Simulation summary

Q: What does r2SCAN give for Sr2ZnNbO6 (P2_1/c)?
A: The calculated electronic band gap is 0.0 eV.

Q: What does r2SCAN+rVV10 give for C<sub>12</sub>H<sub>8</sub>Cl<sub>2</sub>CuN<sub>4</sub> (P2<sub>1</sub>/c, no. 14)?
A: The cell volume per atom is 11 Å3/atom.

Task: estimate the r2SCAN+U result for Rb4Mg3VF12 (Im-3m).
Answer: mean Bader basin volume V<sub>Bader</sub> of Rb 21.2 Å³, mean Bader basin volume V<sub>Bader</sub> of Mg 4.6 Å³, mean Bader basin volume V<sub>Bader</sub> of V 10.1 Å³ and mean Bader basin volume V<sub>Bader</sub> of F 13.8 Å³

Q: What does r2SCAN+rVV10 give for Sn5SbTe4 (I4/m)?
A: The mean Bader basin volume V<sub>Bader</sub> of Sn is 25.6 Å³, the mean Bader basin volume V<sub>Bader</sub> of Sb is 33.9 Å³ and the mean Bader basin volume V<sub>Bader</sub> of Te is 36.6 Å³.